Computed values

RuCuBa₂O₆ (space group I4/mmm) | r²SCAN | maximum local moment m_max 1.05 μ_B | magnetization 0.00 T | abs((N_↑ − N_↓)/(N_↑ + N_↓)) at E_F 0.0 % | energy advantage of parallel spin alignment over the best alternative arrangement -2 meV per magnetic atom